According to r2SCAN+rVV10, a free-standing (101) film of 8 cation layers cut from polar orthorhombic (Pca21) Hf0.5Zr0.5O2 (polar axis c, Hf and Zr in alternate planes, with 2 × (F⁻ added on the positive face and O replaced by F on the negative face) per 37 Å² cell) (remark: the same calculation in HSE06 missed its lab check; it may have no barrier to the lower form; only metastable; the k-mesh can miss a band edge) has a depth of the bulk valence band maximum below the vacuum level of the positive polar face of 6.15 eV and an ionization energy from the bulk VBM at the negative polar surface of 7.30 eV.
According to one-shot HSE06 on r2SCAN+rVV10 orbitals and geometries, an isolated slab with 6 metal-atom layers built from bulk antipolar Pbca ZrO2 in the (010) orientation (top and bottom surfaces each with 2 H2O added per 51 Å², Miller indices of the 10.1 × 5.3 × 5.1 Å cell) (remark: this method missed its lab check; sensitive to the arrangement of H; the k-mesh can miss a band edge) has an ionization energy from the bulk VBM averaged over both surfaces of 7.97 eV.
At the one-shot HSE06 on r2SCAN+rVV10 orbitals and geometries level, a free-standing HfO2 slab (parent phase: non-polar orthorhombic Pbcn, orientation: (111), cation layers: 5) (top and bottom surfaces each with 1 HF added per 48 Å², Miller indices of the 4.9 × 5.7 × 5.2 Å cell) (remark: this method missed its lab check; sensitive to the arrangement of H; the k-mesh can miss a band edge) shows an ionization energy from the bulk VBM averaged over both surfaces of 8.79 eV.